Calculations on formation of cyclo[C(CHCH$_2$)CHCHCHCH]* and H* from cyclo[C(CHCH$_3$)CHCHCHCH]* on the Ru(0001) facet with r2SCAN+rVV10//rev-vdW-DF2 (remark: the same calculation in rev-vdW-DF2 missed its lab check) yield an activation energy from the adsorbed reactant of 0.54 eV and a transition-state energy relative to the gas-phase reactant of -3.67 eV.
With optB88-vdW//rev-vdW-DF2, we obtain for CH$_3$OH* dissociation to CH$_3$O* + H* on CH$_2$CHCH$_2$/Mo(110) with 2.7 CH$_2$CHCH$_2$ species/nm² (1.12 nm² surface supercell) (remark: the same calculation in rev-vdW-DF2 missed its lab check on clean surfaces' barriers) an activation energy from the adsorbed reactant of 0.29 eV, an activation energy of the reverse reaction from the separately adsorbed products of 1.89 eV and a transition-state energy relative to that on the clean surface, both referenced to the gas phase of 0.18 eV.